the sublimation Ga2(C6H15OSi)4H2(s) → Ga2(C6H15OSi)4H2(g) (C6H15OSi has SMILES CC(C)(C)[Si](C)(C)[O-]), molecular crystal, space group Pbcn, 4 formula units per primitive cell, hypothetical packing copied from the Al analogue by r2SCAN-D4//rev-vdW-DF2 (remark: the same calculation in rev-vdW-DF2 missed its lab check on differences between like compounds) => static sublimation energy (no vibrations) 138.3 kJ/mol, sublimation enthalpy at 298 K (estimated as the static energy minus 2RT) 133.4 kJ/mol, D4 dispersion part of the static sublimation energy 107.5 kJ/mol
cobalt [Fm-3m, No. 225], C-H interstitial pair, pair at 4.31 Å in a cell of 108 lattice sites, no bridging host atoms, 6 Co in the first shell of C, 6 in that of H by DFT-r2SCAN => change in the relaxation volume on pairing 0.0 Å³, largest displacement of a host atom 0.11 Å, Bader charge of C -0.96 e, shortest C-Co distance 1.86 Å, Bader charge of H -0.33 e, shortest H-Co distance 1.79 Å
the reaction CH3OH* + F* → CH3O* + HF* on Ir(100) by rev-vdW-DF2 (remark: this method missed its lab check; a lower minimum lies just before the saddle; the top lies below the separated reactants or products) => activation barrier from the separately adsorbed reactants -0.08 eV
wurtzite ZnO [P63mc], Ga on Zn's site next to N on O's site, charge +1, spin 1/2, about Cs symmetry, nucleus: O with 1 Ga at 1.88 Å and 3 Zn at 2.02 to 2.04 Å, 3.03 Å from the atom with the most spin by DD-PBE0 on HSE06 geometries => isotropic ¹⁷O hyperfine coupling a -1.79 MHz, axial ¹⁷O hyperfine coupling b (A∥ = a + 2b) -2.78 MHz, quadrupole coupling eQVzz/h of ¹⁷O -1.97 MHz, net spin on the atom (in its Voronoi cell) 0.014 electrons
tetragonal (P42/nmc) HfO2 with La on 6.25% of the cation sites and Nb on 6.25% of the cation sites, clamped to the polar phase's (001) plane at -2% biaxial strain, in its own lowest orientation, one quasi-random Hf28La2Nb2O64 cell by r2SCAN+rVV10 (remark: this method missed its lab check; the tetragonal cell is distorted, and is tetragonal only on average) => energy relative to the polar Pca21 film 19.2 meV per formula unit
ordered AlSb0.75As0.25 [P-43m, No. 215], Cl at an interstitial site, ordered phase of the alloy by DFT-HSE06 => distance from the Cl atom to its nearest neighbour, Al (charge +1) 2.27 Å
(0001)-oriented wurtzite AlN between shorted (111)-oriented platinum electrodes, 8 cation planes thick, fcc Pt strained to fit the film, abrupt single-domain model, with 1/3 H added for each outermost cation at its top interface, at the top electrode by PBEsol with a finer k-mesh on r2SCAN+rVV10 geometries (remark: the same calculation in r2SCAN+rVV10 missed its lab check; an electrode reconstructed; includes any change in the interface's bonding) => change in the electron barrier on polarization switching (pointing away from the electrode minus toward it) 0.05 eV
2×1-reconstructed (100) face of silicon with each row consisting of identically oriented NH2–Si–Si–H dimers, band of the antisymmetric N-H stretch of NH2 bonded to Hf and Si (one mode per cell) at the reacting site after the step N-H* + Hf(NEtMe)4 → N-Hf(NEtMe)3* + HNEtMe, 1.2 nm² surface cell by rev-vdW-DF2 (remark: the product may have lower forms) => harmonic wavenumber 3350 cm-1